Simulation summary

CCSD(T)//ωB97X-D3(BJ) predicts that the dissociative attachment process e + LaCl₂(SH) → Cl + LaCl(SH)⁻ in the gas phase (remark: not checked against measurements) has a minimum energy thermochemically required for the reaction at 0 K of 3.86 eV.
ωB97M-V/SMD//B3LYP-D4 predicts that the intermediate in the aqueous cleavage of the Ge-O bond of Ge(GeH3)3-OH (a cluster model of germanium) by H3PO4 (3 further explicit waters, etchant at 1 mol/L, associative path; at this point: adduct) has a Wiberg bond order (WBO) of the germanium–oxygen bond to the leaving group of 0.24, a partial charge on the central Ge from IAO population analysis of 0.38 e and an IAO partial charge of the leaving oxygen atom of -0.75 e.